Computed values

Si(100)-(2×1):H with one H on each dimer atom, etch step (*Si)2(*SiH)SiH + HBr(g) → (*Si)2SiHBr + *SiH2 (HBr breaking the Si-Si dimer bond), 1.18 nm² supercell | RPBE//r2SCAN+rVV10 (remark: r2SCAN+rVV10 missed its lab check on barriers) | intrinsic barrier from the adsorbed state 1.35 eV | transition-state energy vs. reactants at infinite separation 1.43 eV | Ea,rev 1.86 eV | Ea,overall (largest rise from any state to a later one) 1.43 eV
single gas-phase pair of neutral Ge and Tc atoms, lowest-energy state found, zero impact parameter, as a function of c.m. collision energy | scalar-relativistic LDA (remark: not checked against measurements) | minimum interatomic separation R_min in a collision at 1000 eV 0.617 Å | minimum interatomic separation R_min in a collision at 3000 eV 0.4443 Å
wurtzite AlN (11-20) slab model (space group P63mc, 10 cation layers, no substrate), surface loading of 1 HCl for every 27 Å² of each face | r2SCAN+rVV10 (remark: not checked against measurements) | surface energy σ (mean of both faces, relative to the crystal and free HCl at 0 K) 0.95 J/m² | energy relative to bulk wurtzite (P63mc) and isolated HCl at 0 K 157.9 meV per cation | total-energy change on adsorption per HCl added to the pristine slab (negative if stabilizing) -2.992 eV
single gas-phase pair of neutral Rh and Cs atoms, ΔE = E_pair − ΣE_atom, lowest electronic state identified | scalar-relativistic MP2 (remark: not checked against measurements; far from CCSD(T), as second order isn't enough) | pair interaction energy at an interatomic distance of 1.6 Å 13.70 eV | pair interaction energy at an interatomic distance of 1.8 Å 2.468 eV | pair interaction energy at an interatomic distance of 2 Å -1.836 eV | pair interaction energy at an interatomic distance of 2.2 Å -3.095 eV
gas-phase dissociative ionization e⁻ + Ta(NtBu)H → Ta(NtBu)⁺ + H + 2 e⁻ | B2GP-PLYP-D3(BJ)//ωB97X-D3(BJ) (remark: not checked against measurements; a ground state's spin is unsure; lacks the spin-orbit correction) | thermochemical onset at 0 K 9.22 eV
single gas-phase pair of neutral Mn and Ta atoms, ΔE = E_pair − ΣE_atom, lowest electronic state identified | scalar-relativistic LDA (remark: not checked against measurements; lacks spin-orbit coupling, which matters here) | pair interaction energy at an interatomic distance of 1.6 Å -3.298 eV | pair interaction energy at an interatomic distance of 1.8 Å -5.000 eV | pair interaction energy at an interatomic distance of 2 Å -4.509 eV
monoclinic HfO2 (P21/c), Re on Hf's site, in its lowest form at each charge | hybrid DFT (HSE06) (remark: the supercell may bias an open shell's anisotropy; not checked against measurements) | hydrostatic strain-induced shift in formation energy for charge state q = +1 at ΔV/V = -1.5%, with EF at the valence band maximum -110 meV | hydrostatic strain-induced shift in formation energy for charge state q = +1 at ΔV/V = +1.5%, with EF at the valence band maximum 99 meV | formation energy at -2% (001) biaxial strain relative to the unstrained crystal, charge state +1, Fermi level at the valence band maximum -271 meV | formation energy at +2% (001) biaxial strain relative to the unstrained crystal, charge state +1, Fermi level at the valence band maximum 170 meV | change in defect formation energy at -1% strain under uniaxial stress along [100], charge state +1, Fermi level at the VBM -56 meV | change in defect formation energy at +1% strain under uniaxial stress along [100], charge state +1, Fermi level at the VBM 55 meV
wurtzite-phase AlN(0001) capacitor with SrO-terminated SrMoO3(001) top and bottom electrodes shorted together, 8 cation planes thick, cubic perovskite SrMoO3 strained to fit the film, single domain, planes counted from the interface that the polarization points away from | r2SCAN+rVV10 (remark: not checked against measurements; an electrode reconstructed; an interface reacted) | polar cation–anion offset (out of plane, cation plane no. 1) 0.87 Å | polar cation–anion offset (out of plane, cation plane no. 2) 0.52 Å | polar cation–anion offset (out of plane, cation plane no. 3) 0.52 Å | polar cation–anion offset (out of plane, cation plane no. 4) 0.53 Å | polar cation–anion offset (out of plane, cation plane no. 5) 0.52 Å | polar cation–anion offset (out of plane, cation plane no. 6) 0.52 Å
H/Ge(110) surface, H-covered everywhere but the reaction site, reaction Cl* + H* → HCl(g) (recombinative desorption) at two bonded surface atoms (Ge-Cl and Ge-H), 1.36 nm² supercell | HSE06-D3(BJ)//r2SCAN+rVV10 with a CCSD(T) cluster correction (remark: not checked against measurements) | net reaction energy to the desorbed, separated products 2.13 eV | reaction energy ΔE before by-product desorption, products adsorbed 1.86 eV | E_des of the gaseous product 0.27 eV
amorphous mixed oxide of indium, gallium and zinc in the atomic proportions 1:3:2, In atom (bonded to 6 O; 3.87 Å from the defect) at an O vacancy holding two H (charge 0; as two H on metals; the missing O was bonded to 1 Ga and 3 Zn; nearest metals Ga at 1.8 Å, Zn at 2.0 Å, Zn at 2.2 Å, Zn at 2.2 Å and Ga at 3.0 Å) | DFT (r2SCAN) (remark: not checked against measurements; a learned potential made the glass; with the core hole its sign may differ) | initial-state In 1s core-level binding energy shift relative to the In average in the defect-free film 0.32 eV | initial-state ΔBE(In 1s) vs. the same atom without the defect 0.23 eV
single gas-phase pair of neutral Ag and Cd atoms, lowest-energy electronic state found | scalar-relativistic r2SCAN | E(HOMO) at a distance of 0.8 Å -4.41 eV | E(HOMO) at a distance of 0.9 Å -6.78 eV | E(HOMO) at a distance of 1 Å -5.88 eV | E(HOMO) at a distance of 1.1 Å -5.86 eV | E(HOMO) at a distance of 1.2 Å -5.14 eV | E(HOMO) at a distance of 1.3 Å -3.79 eV
a-Al2O3 with 7.2 F/nm², reaction Al* + 3 F* + 3 Hacac(g) → Al vacancy + Al(acac)3(g) + 3 HF(g) at a top Al atom (originally bonded to 2 O and 2 F), 1.11 nm² supercell | HSE06-D3(BJ)//r2SCAN+rVV10 (remark: r2SCAN+rVV10 missed its lab check on which materials etch; one patch of a glass that a learned potential made; the surface is metastable, as it has a lower form) | overall reaction energy per removed atom 2.04 eV
amorphous InGaZnO4 (cooled at 3 K/ps), In atom (bonded to 6 O at 2.12 to 2.30 Å), defect-free, quenched sample 5 | HSE06 on r2SCAN geometries (remark: such values missed their lab check, which had only other elements; a learned potential made the glass) | quadrupole coupling constant C_Q of ¹¹⁵In 117 MHz
β-Si3N4, Vac_N, lowest-energy configuration for each charge state | hybrid DFT (HSE06) (remark: not checked against measurements) | min eig(Pij), elastic dipole tensor, q = +1, EF − E_VBM = 0 (positive for expansion) -5.0 eV | intermediate principal value of the elastic dipole tensor (positive = expansive) for charge state +1, Fermi level at the VBM -5.0 eV | maximum eigenvalue of the elastic dipole tensor Pij for q = +1 and EF = E_VBM (positive = expansive) -3.8 eV
gas-phase reaction Sn(NEt2)4 + NH3 → Sn(NH2)(NEt2)3 + HNEt2 | transition-state theory on ωB97M-V//PBE0-D3(BJ) (remark: not checked against measurements; the barrier from the reactants' complex may be much higher) | log10 of the pseudo-first-order rate constant in s⁻¹ at 100 Pa of co-reactant and 200 °C -3.3 | log10 of the pseudo-first-order rate constant in s⁻¹ at 100 Pa of co-reactant and 300 °C -2.4 | log10 of the pseudo-first-order rate constant in s⁻¹ at 100 Pa of co-reactant and 400 °C -1.8
amorphous mixed oxide of indium, gallium and zinc in the atomic proportions 1:3:6, O atom (bonded to 1 Ga and 2 Zn; 3.10 Å from the defect) at interstitial H (charge -1; as H on metal; nearest metals Ga at 1.6 Å, Zn at 1.9 Å, Zn at 2.6 Å, Ga at 2.7 Å and Ga at 3.1 Å) | DFT (r2SCAN) (remark: such values missed their lab check; a learned potential made the glass; usually not the lowest form at this charge) | ¹⁷O C_Q 4.27 MHz | asymmetry parameter η of the electric field gradient tensor 0.89
AlN (wurtzite), B content 8.33% and Gd content 8.33% of cation sites, unstressed, disorder represented by a single Al40B4Gd4N48 quasirandom cell | DFT-PBEsol | vL along c at constant D 9.23 km/s
reaction CH3N(CH2)CH3* + O* → CH3N(CH)CH3* + OH* on the W(110) surface | optB88-vdW//rev-vdW-DF2 (remark: not checked against measurements) | reaction energy with each species adsorbed separately 0.84 eV
TlPd5As (P4/mmm), r²SCAN geometry | HSE06 + Boltzmann transport with a constant mean free path (remark: the same calculation in r2SCAN missed its lab check) | Hall carrier density at 295 K from the absolute value of the average Hall coefficient 8.76 ×10²² cm⁻³ | μH(295 K) per nm of mean free path 0.199 cm²/(V s)
rutile-structured TiO2 with Ti-site Zr substitution (1 in 8 f.u.), coherent epitaxial (101) film on IrO2 substrate, space group P-1, parent rutile axes | DFT (LDA) (remark: the same calculation in PBEsol on the r2SCAN+rVV10 structure missed its lab check; for one orientation of the dopants; its symmetry isn't settled) | optical dielectric constant along the a axis 7.25 | high-frequency dielectric constant along b 6.96 | optical dielectric constant along the c axis 8.23
zinc-blende Ge0.5Si0.5, N_i, ordered approximant, net defect charge -1 e, 1×10²⁶ defects/m³, e-ph scattering omitted | HSE06 (partly with r2SCAN force constants) + T-matrix and Boltzmann transport (remark: the same calculation in r2SCAN missed its lab check on dopants that give free carriers; from a small supercell, whose images affect the defect strongly; the real, disordered material conducts heat much less well) | lattice thermal conductivity at 300 K with a boundary scattering length of 20 nm 7.89 W/(m K) | lattice thermal conductivity at 300 K with a boundary scattering length of 100 nm 15.9 W/(m K) | lattice thermal conductivity at 300 K with a boundary scattering length of 1000 nm 27.9 W/(m K)
ZrCl4 on clean RuAl(110), intact molecule, surface coverage 1.00 nm^-2 | r2SCAN+rVV10 | E_def,surf 0.34 eV | adsorbate preparation energy 3.34 eV | interaction energy (E_int) of the distorted fragments, adsorbate and surface -6.59 eV | nonlocal vdW term of the adsorption energy -0.73 eV | adsorption ΔZPE 0.00 eV | highest harmonic ν̃ of the adsorbate 288 1/cm
amorphous In-Ga-Zn oxide (In:Ga:Zn = 10:1:1), In atom (bonded to 6 O; 3.79 Å from the defect) at an O vacancy holding one H (charge -1; as H on metal; the missing O was bonded to 3 In; nearest metals In at 2.1 Å, In at 2.2 Å, In at 2.3 Å, In at 2.6 Å and In at 3.6 Å) | HSE06 on r2SCAN geometries (remark: such values missed their lab check, which had only other elements; a learned potential made the glass; it may ionize in a larger cell; metals trap two of the electrons, and in HSE06 such forms are almost never as stable as charge +1) | quadrupole coupling constant C_Q of ¹¹⁵In -336 MHz
single gas-phase pair of neutral As and Ba atoms, ΔE = E_pair − ΣE_atom, lowest electronic state identified | scalar-relativistic CCSD(T) (remark: not checked against measurements) | pair interaction energy at an interatomic distance of 1.3 Å 69.66 eV | pair interaction energy at an interatomic distance of 1.4 Å 47.47 eV | pair interaction energy at an interatomic distance of 1.5 Å 32.18 eV | pair interaction energy at an interatomic distance of 1.8 Å 9.540 eV | pair interaction energy at an interatomic distance of 2 Å 3.541 eV | pair interaction energy at an interatomic distance of 2.2 Å 0.611 eV
gaseous OsH4, name: osmium tetrahydride | ωB97M-V//ωB97X-D3(BJ) (remark: not checked against measurements) | vertical ionisation energy (VIE) 9.17 eV | adiabatic ionization potential 8.47 eV | EA_vert 0.55 eV | AEA 1.16 eV | vertical photodetachment energy of the anion 1.62 eV
monoclinic (P21/c) Hf0.5Zr0.5O2 with Y on 6.25% and Sc on 6.25% of cation sites and compensating vacancies on 3.12% of O sites, unstressed, disorder represented by a single Hf14Zr14Y2Sc2O62 quasirandom cell | r2SCAN+rVV10 | effective coordination number of Sc 6.0 | mean bond length around Sc 2.133 Å | effective coordination number of O 3.4 | mean bond length around O 2.133 Å
OH-terminated amorphous SiO2 (4.1 OH nm⁻²), reaction O-H* + HfCp2Me2 → O-Hf(C5H5)2Me* + CH4 (HfCp2Me2 = bis(cyclopentadienyl)dimethylhafnium) at a full inhibitor layer of trimethoxy(propyl)silane (bound by Si(nPr)(OMe)3 + H* → SiC5H13O2* + CH4O; 2.8 per nm²), 1.45 nm² slab cell, gas phase at 10 Pa | transition-state theory on ωB97M-V//r2SCAN+rVV10 (remark: not checked against measurements; from a constrained structure, not a true saddle; one patch of a glass that a learned potential made; the final products' energy is unknown; the slab has a lower form; with estimated vibrations) | lg(r_net / s⁻¹) per site, competing pathways excluded, T = 150 °C -44.3 | lg(r_net / s⁻¹) per site, competing pathways excluded, T = 250 °C -36.2 | lg(r_net / s⁻¹) per site, competing pathways excluded, T = 350 °C -30.7
4H-SiC (P6_3mc), Au_i, total magnetization (μB): 1 for q = 0, 0 for q = -1, metastable minimum for q = 0 | hybrid DFT (HSE06) (remark: one charge is never the lowest (negative U); such energies were too low in their lab check) | vertical emission energy for radiative capture of an electron by the defect in charge state 0 0.55 eV | vertical photoionisation energy for electron release from charge state -1 1.44 eV | photon energy of vertical emission on hole capture at charge -1, if radiative 1.71 eV | Franck-Condon photoionization energy for hole release from charge 0 2.59 eV
gas-phase dissociative electron attachment e⁻ + NEtMe2 → NEtMe + CH3⁻, parent molecule: ethyldimethylamine | PBE0-D3(BJ)//ωB97X-D3(BJ) (remark: not checked against measurements) | thermochemical onset at 0 K 3.19 eV
an O vacancy holding two H in amorphous In-Ga-Zn oxide (In:Ga:Zn = 1:2:1) | hybrid DFT (HSE06) (remark: a learned potential made the glass; not checked against measurements) | standard deviation across sites of the minimum single-step activation energy for 2 M–H → M–H + OH (M = metal, q = 0) 0.25 eV | standard deviation over sites of the lowest single-hop migration barrier for H moving between metal atoms, charge state 0 0.43 eV
a Si dangling bond (backed by two O and one Si) near the interface of SiO2 on Si0.75Ge0.25(110) strained to Si, 1.4 Å into the amorphous SiO2 from interface 1, total charge +1, reaction: Si-H + H on an anion → bare Si + H2 | DFT (r2SCAN) (remark: one path at one site in one model; only H's modes are counted; the same calculation in HSE06 missed its lab check) | ΔE_ZPE‡ (forward, H) -0.148 eV | zero-point energy contribution to the forward reaction barrier for deuterium -0.105 eV | zero-point correction to the reverse barrier with hydrogen -0.019 eV | ΔZPE of the reverse barrier with deuterium -0.014 eV | zero-point energy of the products minus that of the reactants, with hydrogen -0.129 eV | difference in zero-point energy between products and reactants, with deuterium -0.091 eV
h-BN (monolayer, free-standing), defect: Mo_B | hybrid DFT (HSE06) (remark: such values missed their lab check) | ε(+/0) − Ev 0.78 eV | vacuum-referenced (+1/0) charge transition level -5.79 eV